First-principles data

Within RPBE//rev-vdW-DF2, SiClF* → SiCl* + F* on Si-terminated HfSi(210) (b < c < a) is found to have an activation barrier from the adsorbed reactant of 0.56 eV. The reaction In* + 3 F* + 2 NMe3(g) → In vacancy + InF3(NMe3)2(g) at a top In atom (originally bonded to 6 F) on InF3(01-12) (1.17 nm² cell) was studied in rev-vdW-DF2//r2SCAN+rVV10 (remark: not checked against measurements), where its overall reaction energy per atom removed equals 1.47 eV.